DFT results

When a Mo atom (bonded to 1 Si at 2.47 Å and 12 Mo at 2.62 to 3.15 Å; bonded to the added Si; 2.3 Å into the electrode from the electrode's outer plane) at Si on Mo's site (0.4 Å into the electrode from the electrode's outer plane) in a stack of m-HfO₂(010) between two Mo(110) contacts (5.6 extra O/nm²) is calculated with LAK ΔSCF on r2SCAN geometries (remark: atoms' shifts narrowly missed their lab check; one small model of the interface; includes a wider rearrangement of the stack), the ΔBE (Mo 3d, same atom, with defect minus without) is -0.17 eV.
We ran r2SCAN ΔSCF on a titanium atom occupying a molybdenum lattice site in 2H-molybdenum disulphide (2H polytype, at the measured lattice, charge 0, atom: Mo with 6 S at 2.39 to 2.40 Å, 3.2 Å from the defect) (remark: such values missed their lab check, which had only other elements) and found that its Mo 3d core-level shift (CLS) referenced to the ideal bulk crystal is -0.31 eV, its initial-state term of ΔEB(Mo 3d) (defective minus perfect crystal) is -0.23 eV and its final-state contribution to the Mo 3d core-level shift relative to the perfect crystal is -0.08 eV.